Calculated properties

clean Rh(111), Cl atom (bonded to 3 Rh of the surface) of adsorbed atomic Cl, θ = 1.01 nm⁻² by r2SCAN+rVV10 -> closest Cl–Rh contact distance to the surface 2.41 Å, Cl-Rh bond length to surface (max) 2.42 Å, vertical position with respect to the top non-H surface atom prior to adsorption 1.9 Å